Simulation summary

ordered Ga$_{0.875}$Al$_{0.125}$As in F$\bar{4}$3m, Nb$_\text{Al}$ defect, an ordered alloy; DD-RSH-CAM; distance from the Nb atom to its nearest neighbour, As (charge +1): 2.50 Å; displacement of the Nb atom from the lattice site (charge +1): 0.07 Å; distance from the Nb atom to its nearest neighbour, As (charge 0): 2.52 Å; displacement of the Nb atom from the lattice site (charge 0): 0.03 Å